Simulation summary

trigonal Ni8Mn3Sc (space group #156) by DFT (r2SCAN) => cell volume per atom 12.4 A^3/atom
rhombohedral Cr9W4 (space group #166) by DFT (r2SCAN) => cell volume per atom 13.0 A^3/atom
CeCo4B4-type Rh4HoB4 by DFT (r2SCAN) => cell volume per atom 11.5 A^3/atom
monoclinic MgSe2 (space group #12) by r²SCAN+rVV10 => cell volume per atom 24.3 A^3/atom
orthorhombic Ga3Ir3Ni (space group #65) by DFT (r2SCAN) => cell volume per atom 14.5 A^3/atom
orthorhombic Ag2KF3 (space group #36) by DFT (r2SCAN) => cell volume per atom 15.8 A^3/atom
cubic PdNiV6 (space group #200) by DFT (r2SCAN) => cell volume per atom 13.2 A^3/atom
monoclinic In14Ca13 (space group #12) by DFT (r2SCAN) => cell volume per atom 29.1 A^3/atom